Simulation summary

an O vacancy with added NH near the interface of amorphous SiO2 on amorphous InGaZnO4, 3.3 Å into the amorphous InGaZnO4 from interface 1 / TASK (remark: one site in one model; a metastable level in HSE06; the passivant doesn't stay bonded at the defect; includes a wider rearrangement of the stack; an unsure charge correction; the same calculation in HSE06 missed its lab check) / Et − Ev (+2/+1), a-InGaZnO4: 1.38 eV
ZnInGaO4 (R3m, no. 160), Pt_Zn / HSE06 (remark: spin-orbit coupling matters here, and is left out; less sure for a partly filled d or f shell; a charge may not be stable; the host's gap may be too narrow) / (2+/3+) CTL below the CBM: 2.74 eV
a-HfO2 slab with 6.7 surface OH per nm², reaction O-H* + Ru(cymene)(chd) → O-Ru(cymene)(chd·H)* (Ru(cymene)(chd) = (1,3-cyclohexadiene)(p-cymene)ruthenium), 1.19 nm² surface unit cell, gas-phase pressure of 10 Pa / transition-state theory on r²SCAN+rVV10 (remark: this method missed its lab check on sticking probabilities; a lower path may exist; one patch of a glass that a learned potential made; the product can fall back, so it assumes a further step that takes 1 s) / log₁₀ of the net reaction rate per surface site (s⁻¹) at 150 °C, side reactions ignored: -6.2 / log₁₀ of the net reaction rate per surface site (s⁻¹) at 250 °C, side reactions ignored: -6.9 / log₁₀ of the net reaction rate per surface site (s⁻¹) at 350 °C, side reactions ignored: -8.4 / log₁₀ of the net reaction rate per surface site (s⁻¹) at 450 °C, side reactions ignored: -9.5
Ni5Al3 (Cmmm, no. 65), Al_Ni, Wyckoff multiplicity 2, point symmetry D2h, axes chosen so that b > a / r²SCAN + dilute-defect thermodynamics with r²SCAN vibrations (remark: not checked against measurements) / lg cd at thermal equilibrium, 400 °C, stoichiometric material, cd per lattice site: -3.9 / base-10 logarithm of the equilibrium number of defects per lattice site at 400 °C in off-stoichiometric material with 0.2 at.% excess aluminum: -2.7 / base-10 logarithm of the equilibrium number of defects per lattice site at 400 °C in off-stoichiometric material with 0.2 at.% excess nickel: -5.2
wurtzite-type Al0.67Sc0.33N with boron substituted on 16.7% of the cation sites, (0001) film, +1% biaxial strain, one Al24Sc16B8N48 SQS / r²SCAN+rVV10 / average volume per cation: 22.01 Å³ / c-to-a ratio: 1.480 / internal parameter u averaged over the cell: 0.4100 / average biaxial film stress σf (compressive negative): 1.1 GPa
NO/W(110) adsorption system / detailed balance with unit sticking on rev-vdW-DF2 (remark: this method missed its lab check on binding energies; some starts fell apart, so it may be short-lived) / desorption rate constant at 200 °C, log10(k/s⁻¹): -22.8 / desorption rate constant at 300 °C, log10(k/s⁻¹): -15.9 / desorption rate constant at 400 °C, log10(k/s⁻¹): -11.0
NiAl (Pm-3m, no. 221), free-standing (110) nanofilm (thickness 1.21 nm), 6 atomic layers thick, top surface covered by an ordered nitrogen overlayer at 8.6 atoms nm⁻², T = 300 K, current ∥ [1-10] / r2SCAN (remark: not checked against measurements; the adsorbed layer is unstable against desorbing as molecules) / ballistic conductance per unit width at E − EF = -0.2 eV: 8.18 G₀/nm / ballistic conductance per unit width at E − EF = -0.1 eV: 8.07 G₀/nm / ballistic conductance per unit width at E − EF = +0.1 eV: 8.17 G₀/nm / ballistic conductance per unit width at E − EF = +0.2 eV: 7.52 G₀/nm
a-Al2O3 slab with 7.2 surface OH per nm², reaction Mo(CO)6 → Mo(CO)5* + CO at a full inhibitor layer of pyridine (bound by pyridine → pyridine*; 0.9 per nm²), 1.11 nm² of surface per supercell / r²SCAN+rVV10 (remark: one patch of a glass that a learned potential made; the slab has a lower form) / transition-state Bader charge of the reacting O atom: -1.41 e / transition-state Bader charge of the reacting Mo atom: 1.49 e / transition-state Bader charge of the reacting C atom: 1.10 e
SiH3(NMe2) adsorbed on bare In0.5Ga0.5As(110), coverage 0.69 per nm², intact / ωB97M-V//r²SCAN+rVV10 (remark: the same calculation in r2SCAN+rVV10 missed its lab check; the alloy is an ordered stand-in) / adsorption energy E_ads (negative = exothermic): -1.15 eV
C (Fd-3m, no. 227), slip by 1/2[1-10] on the (111) plane, glide-set slip / LDA on r²SCAN geometries (remark: not checked against measurements) / unstable stacking energy, atoms relaxed only perpendicular to the fault plane: 14741 mJ/m²
gaseous SiH3(SH), name: (sulfanyl)silane / binary-encounter-Bethe (BEB) theory on Hartree-Fock orbitals with an ωB97M-V threshold (remark: not checked against measurements) / total electron impact ionisation cross-section at 70 eV: 8.25 Å² / total electron impact ionisation cross-section at 100 eV: 7.69 Å² / total electron impact ionisation cross-section at 200 eV: 5.70 Å² / total electron impact ionisation cross-section at 500 eV: 3.17 Å² / total electron impact ionisation cross-section at 1000 eV: 1.88 Å²
gas-phase dissociation ZnEt(NHMe)⁺ → Zn(NHMe)⁺ + C2H5 / ωB97M-V//ωB97X-D3(BJ) (remark: not checked against measurements; a ground state's spin is unsure) / ΔE of dissociation at 0 K: 2.94 eV
first intermediate in the aqueous cleavage of the Si-Si bond of SiH(OSiH3)2-SiH3 (a cluster model of silicon's native oxide) by HF2⁻, 3 further explicit waters, etchant at 1 mol/L, associative path; at this point: adduct / ωB97M-V/SMD//B3LYP-D4 / WBI of the Si–Si bond to the leaving group: 0.90 / charge of the central Si in Knizia's intrinsic atomic orbital scheme: 1.25 e / leaving-silicon IAO charge: 0.28 e / bond order (Wiberg) of the new Si–F linkage: 0.36
SiMe3(NMe2) adsorbed on Ge(100)-(2×1), with one Cl on each dimer atom, molecularly adsorbed at 0.78 per nm² / r²SCAN+rVV10 (remark: not checked against measurements) / adsorption energy E_ads (negative = exothermic): -0.50 eV
reaction SOBr(g) + e⁻ → SBr⁺(g) + O(g) + 2e⁻ / CCSD(T)//ωB97X-D3(BJ) (remark: not checked against measurements) / 0 K thermochemical threshold energy: 13.94 eV
free pair of neutral boron and aluminum atoms, zero of energy at infinitely separated atoms, lowest electronic state obtained / scalar-relativistic PBE0 (remark: not checked against measurements) / interatomic potential energy U(r) at r = 1.3 Å: 6.943 eV / interatomic potential energy U(r) at r = 1.4 Å: 3.611 eV / interatomic potential energy U(r) at r = 1.5 Å: 1.305 eV / interatomic potential energy U(r) at r = 1.6 Å: -0.224 eV / interatomic potential energy U(r) at r = 1.8 Å: -1.748 eV
surface dissociation step NCCN(ad) → 2 CN(ad) on molybdenum(110) / optB88-vdW//rev-vdW-DF2 (remark: not checked against measurements) / ΔE of reaction with adsorbates at infinite separation: -1.10 eV
reaction Ta(N(CH3)2)5(NH)* → Ta(N(CH3)2)4(NH)* + N(CH3)2* on N-terminated ε-TaN(10-11) / rev-vdW-DF2 / stretched Ta-N bond length in the TS geometry (bond breaking): 2.98 Å / TS imaginary mode frequency with a frozen slab (absolute value): 176 cm-1 / Bader charge on the adsorbate in the transition state (net): -1.20 e / ZPE correction to the forward barrier: -0.05 eV
SiHMe3 adsorbed on Si(111), with one H on each top Si atom, molecularly adsorbed at 0.87 per nm² / rev-vdW-DF2//r²SCAN+rVV10 (remark: not checked against measurements) / adsorption energy E_ads (negative = exothermic): -0.27 eV
reaction Rh(cod)(Cp)* → Rh(cyclo[CH2CH2CHCHCH2CHCHCH])(Cp)* + H* on Rh(111) precovered with 5.1 H per nm², 1.57 nm² cell, cod: 1,5-cyclooctadiene / RPBE//rev-vdW-DF2 (remark: any barrier to entering the layer is left out) / transition-state level on the energy profile, with the gas-phase reactant as zero: 1.21 eV
ZrSiO4 (I4_1/amd, no. 141), V_Si, lowest-energy configuration for each charge state / DD-r²SCAN (remark: a doubtful state; not checked against measurements) / ΔV_rel (q = -1, EF = EV): 4.1 Å³ / Ω_rel for q = -1 with EF at the conduction-band minimum: -0.2 Å³
disordered RuO2 layer on Ru(0001), with 3.8 OH per nm² (a model of ruthenium's native oxide), reaction H2 → H* + H*, 1.57 nm² cell / optB88-vdW//r²SCAN+rVV10 (remark: r2SCAN+rVV10 missed its lab check on barriers; its electronic state is in doubt; one patch of a glass that a learned potential made) / energy barrier with respect to the adsorbed state: 0.07 eV / saddle-point energy relative to the isolated reactants: -0.09 eV
stack of α-In2Se3-type In2S3 (fourfold side up), α-In2Se3-type In2S3 (fourfold side down) and α-In2Se3-type In2S3 (fourfold side down) (bottom to top) in AcBbA BcCaB CaAbC stacking, stacking written from the bottom layer up, anion sites capitalized / r²SCAN+rVV10 (remark: not checked against measurements; rough, as the gap is nearly or fully closed) / change in average atomic-site electrostatic potential from layer 1 to layer 2 (numbered from the bottom up): 108.1 mV / Δne transferred upwards from layer 1 to layer 2: -1.74 ×10¹² cm⁻² / change in average atomic-site electrostatic potential from layer 2 to layer 3 (numbered from the bottom up): -1436.5 mV / Δne transferred upwards from layer 2 to layer 3: -5.02 ×10¹² cm⁻²
wurtzite Al0.75Sc0.25N:Si with 18.8% cation-site substitution and 6.25% of cation sites vacant for charge compensation, fully relaxed Al24Sc12Si9N48 supercell, one special quasi-random structure / r2SCAN / longitudinal wave velocity along the c axis at constant electric displacement: 8.75 km s⁻¹